Computed values

Q: What does r2SCAN with HSE06 band edges give for Se on the P site (Se(P)) in CdP4 (cadmium tetraphosphide) in #14 (site 4e at 0.26 0.21 0.75, in the growth that favours it most) (remark: further charges may be stable)?
A: The formation energy for E_F in the middle of the band gap is 1.42 eV.

Task: estimate the r2SCAN with HSE06 band edges result for Mg on the Li site (Mg(Li)) in Li3O6SbZn2 in #12 (site 4g at 0 0.33 0, in the growth that favours it most) (remark: further charges may be stable).
Answer: formation energy for E_F in the middle of the band gap -0.21 eV

Q: What does r2SCAN with HSE06 band edges give for Sn on the In site (Sn(In)) in tetragonal indium sulphide (site 8c at 0 0 0, in the growth that favours it most) (remark: further charges may be stable)?
A: The formation energy for E_F in the middle of the band gap is -0.35 eV.

Task: estimate the r2SCAN with HSE06 band edges result for a missing Se atom (V(Se)) in Na2Se3 (disodium triselenide) in #62 (site 4c at 0.25 0.25 0.84, in the growth that favours it most) (remark: further charges may be stable).
Answer: formation energy for E_F in the middle of the band gap 0.69 eV

Q: What does r2SCAN+rVV10 with HSE06 band edges give for Si on the Al site (Si(Al)) in AlCuHg2Te4 in #31 (in the growth that favours it most)?
A: The formation energy for E_F in the middle of the band gap is 0.55 eV.

Task: estimate the r2SCAN with HSE06 band edges result for Eu on the Ba site (Eu(Ba)) in Al4BaS7 in #31 (in the growth that favours it most) (remark: further charges may be stable).
Answer: formation energy for E_F in the middle of the band gap 0.50 eV

Task: estimate the r2SCAN+rVV10 with HSE06 band edges result for the H interstitial (H(i)) in ordered Cd0.75Zn0.25Se in #215 (in the growth that favours it most).
Answer: formation energy for E_F in the middle of the band gap 1.51 eV

Task: estimate the r2SCAN with HSE06 band edges result for the Ru interstitial (Ru(i)) in Si (elemental silicon) (in the growth that favours it most).
Answer: formation energy for E_F in the middle of the band gap 3.31 eV

Task: estimate the r2SCAN with HSE06 band edges result for Fe on the Mg site (Fe(Mg)) in ordered Mg0.5Zn0.5S in #26 (in the growth that favours it most).
Answer: formation energy for E_F in the middle of the band gap 0.23 eV

Task: estimate the r2SCAN with HSE06 band edges result for a missing O atom (V(O)) in Gd2S3-type yttrium(III) oxide (site 4c at 0.36 0.25 0.56, in the growth that favours it most).
Answer: formation energy for E_F in the middle of the band gap -2.84 eV

Q: What does r2SCAN with HSE06 band edges give for interstitial F in α-CaAlF5 in C2/c (in the growth that favours it most)?
A: The formation energy for E_F in the middle of the band gap is -0.02 eV.

Q: What does r2SCAN+rVV10 with HSE06 band edges give for the S self-interstitial (S(i)) in Au2S2Sr in #141 (in the growth that favours it most) (remark: further charges may be stable)?
A: The formation energy for E_F in the middle of the band gap is 1.27 eV.

Q: What does r2SCAN with HSE06 band edges give for a Mg-on-K antisite (Mg(K)) in KMgO9P3 in #188 (in the growth that favours it most)?
A: The formation energy for E_F in the middle of the band gap is 2.15 eV.

Task: estimate the r2SCAN with HSE06 band edges result for the H interstitial (H(i)) in As4BaMg5 in #164 (in the growth that favours it most).
Answer: formation energy for E_F in the middle of the band gap 1.28 eV

Q: What does r2SCAN+rVV10 with HSE06 band edges give for In on the Cd site (In(Cd)) in wurtzite cadmium(II) sulfide (in the growth that favours it most) (remark: further charges may be stable)?
A: The formation energy for E_F in the middle of the band gap is -0.54 eV.

Q: What does r2SCAN with HSE06 band edges give for N on S's site in Cu2HgSiSe2S2 in Fmm2 (in the growth that favours it most)?
A: The formation energy for E_F in the middle of the band gap is 2.86 eV.

Task: estimate the r2SCAN+rVV10 with HSE06 band edges result for Mg on Li's site in Li2HPO3·H2O in P21/c (site 4e at 0.19 0.68 0.61, in equilibrium with the phases into which the crystal would decompose).
Answer: formation energy for E_F in the middle of the band gap 1.14 eV

Task: estimate the r2SCAN with HSE06 band edges result for Co on the Zr site (Co(Zr)) in orthorhombic zirconium tungstate phosphate (in the growth that favours it most) (remark: further charges may be stable).
Answer: formation energy for E_F in the middle of the band gap 1.94 eV

Q: What does r2SCAN with HSE06 band edges give for F on the O site (F(O)) in Ca2O4Ti in #62 (site 8d at 0.16 0.54 0.28, in the growth that favours it most)?
A: The formation energy for E_F in the middle of the band gap is -0.26 eV.

Task: estimate the r2SCAN with HSE06 band edges result for the H interstitial (H(i)) in CaIn2S4 (calcium indium sulfide) in #66 (in the growth that favours it most) (remark: further charges may be stable).
Answer: formation energy for E_F in the middle of the band gap 1.32 eV

Task: estimate the r2SCAN with HSE06 band edges result for the Ag self-interstitial (Ag(i)) in 3R-AgO2Sc (in equilibrium with the phases into which the crystal would decompose).
Answer: formation energy for E_F in the middle of the band gap 2.33 eV

Q: What does r2SCAN with HSE06 band edges give for N on S's site in AuAsOS in P21 (site 2a at 0.22 0.2 0.81, in the growth that favours it most) (remark: further charges may be stable)?
A: The formation energy for E_F in the middle of the band gap is 2.82 eV.

Task: estimate the r2SCAN+rVV10 with HSE06 band edges result for C on the O site (C(O)) in Au2O7Se2 in #32 (site 2a at 0 0 0.69, in equilibrium with the phases into which the crystal would decompose) (remark: further charges may be stable).
Answer: formation energy for E_F in the middle of the band gap 4.26 eV

Q: What does r2SCAN with HSE06 band edges give for Fe on the As site (Fe(As)) in sinnerite (As4Cu6S9) (site 1a at 0.87 0.29 0.37, in the growth that favours it most) (remark: further charges may be stable)?
A: The formation energy for E_F in the middle of the band gap is 0.92 eV.